Computed values

- pyrite-type NiP2: DFT-LDA calculated bandgap energy 0.00 eV [experimental value: NiP2 (C2/c): optical gap = 0.73 eV (298 K)]
- CClLaN2 in P2_1/m, monoclinic, -3.6% biaxial strain parallel to (001), zero out-of-plane strain: DFT (PBEsol) calculated bandgap energy 3.28 eV
- Cu3S5SeY3 in P31m, trigonal: hybrid DFT (HSE06) calculated bandgap energy 2.43 eV
- C18H10Cl2O2Te2 in P2_1/c, monoclinic: HSE06+D3 calculated bandgap energy 1.69 eV